First-principles data

| Compound | Space group | System | Theory | Remark | Result |
|---|---|---|---|---|---|
| isolated Cu atom on Pt(111) precovered with 1/4 monolayer of S | - | - | GGA-PBEsol | the same calculation in r2SCAN+rVV10 missed its lab check on metal adatoms; the added element's arrangement is assumed | adsorption energy referenced to the isolated gas-phase atom (negative if bound) -3.077 eV |
| F-dosed single-layer MoS$_{2}$, 5.7 F per nm² | - | recoil ejection of MoF6S2 from the surface, single trajectory, recoil energy 0.5506 eV, whole MoF$_{6}$S$_{2}$ group kicked along the outward surface normal, 1 Mo–S bond to the surface, group's Mo atom 2.59 Å below the topmost atom, 1.40 nm² cell, 0 K | r2SCAN molecular dynamics | - | kinetic energy of MoF$_{6}$S$_{2}$ along the surface normal at t = 86.5 fs 0.40 eV; kinetic energy of MoF$_{6}$S$_{2}$ along the surface normal at t = 191.11 fs 0.24 eV; kinetic energy of MoF$_{6}$S$_{2}$ along the surface normal at t = 338.22 fs 0.12 eV |
| Mo3Si | Pm-3n | Cd migration by the interstitial mechanism | optB86b-vdW on r2SCAN geometries | not checked against measurements; a lower path may be missing | barrier to long-range 3D migration 1.99 eV; formation energy of the highest transition state for Cd migration, referenced to bulk Cd 9.87 eV |
| alpha-Al$_{2}$O$_{3}$ | R$\bar{3}$c, no. 167 | Hf substitutional on Al next to a N substitutional on O, charge 0, atom: Hf with 5 O at 1.98 to 2.15 Å and 1 N at 2.01 Å, part of the defect | PBEsol ΔSCF on r2SCAN geometries | such values missed their lab check, which had only other elements; the frozen core may make Hf's shifts 10 to 20% too large | Hf 4f XPS chemical shift vs. Hf on the Al site (q = +1) -1.19 eV |